InAlS3 (P63/mmc), at 6 GPa
functional: PET-OMat-S (machine-learned potential)
mean atomic volume: 20 Å^3/atom

Na4NBr (P-6m2)
functional: PBE0
computed smallest direct gap: 0.640 eV

KAgF2 (P-3m1)
functional: GGA-PBEsol
mean atomic volume: 16 Å^3/atom

WMoP2I2 (P-6m2, hexagonal), at p = 2 GPa
functional: PBE+D3(BJ)
computed bandgap energy: 0.0 eV